Within ωB97X-D3(BJ), gaseous Mn(OH)(acac) (name: (acetylacetonato)(hydroxo)manganese) is found to have a Hirshfeld charge on the Mn atom of 0.53 e, a Hirshfeld charge on the hydroxo ligand of -0.32 e, a Hirshfeld charge on the acetylacetonato ligand of -0.21 e, a Hirshfeld spin population on the Mn atom of 4.67, a Hirshfeld spin population on the hydroxo ligand of 0.14 and a Hirshfeld spin population on the acetylacetonato ligand of 0.18.